{"formula": "polar orthorhombic (Pca21) ZrO₂ with Ba on 6.25% of the cation sites and compensating vacancies on 3.12% of the O sites", "case": "0% biaxial strain relative to the polar phase's (001) plane, lowest-energy orientation for this phase, one Zr₃₀Ba₂O₆₂ SQS cell", "xc": "r2SCAN+rVV10", "mean Bader charge of Ba [e]": 1.54, "mean Bader charge of Zr [e]": 2.68, "mean Bader charge of O [e]": -1.34}